DFT results

Compound & Space group & Method & Result \\
\hline
triclinic C13H8AgF3N4O3S2 & P-1, #2 & r²SCAN+rVV10 & nearest neighbours (Ag–N) 2.13 Å \\
cubic Ag2As2O7 & Fd-3m, #227 & r²SCAN & nearest neighbours (As–O) 1.85 Å; nearest neighbours (Ag–O) 2.11 Å \\
Ba2PrRuO6 & C2/m & r²SCAN & nearest neighbours (Ru–O) 1.96 Å; nearest neighbours (Pr–O) 2.34 Å; nearest neighbours (Ba–O) 2.76 Å \\
rock-salt SrS & Fm-3m & r²SCAN+rVV10 & nearest neighbours (Sr–S) 3.01 Å \\
trigonal CsTlPaBr6 & P-31c, #163 & r²SCAN+rVV10 & nearest neighbours (Pa–Br) 2.80 Å; nearest neighbours (Tl–Br) 3.32 Å; nearest neighbours (Cs–Br) 3.63 Å \\
Sc2Cu4Ga3 & Cmce & r²SCAN & nearest neighbours (Cu–Ga) 2.44 Å; nearest neighbours (Sc–Cu) 2.84 Å \\
monoclinic TiPt8Cu2 & C2/m, #12 & r²SCAN & nearest neighbours (Pt–Cu) 2.67 Å; nearest neighbours (Ti–Pt) 2.71 Å \\
trigonal Rb3Zn2PdF9 & P-3m1, #164 & r²SCAN & nearest neighbours (Zn–F) 2.03 Å; nearest neighbours (Pd–F) 2.18 Å; nearest neighbours (Rb–F) 2.93 Å \\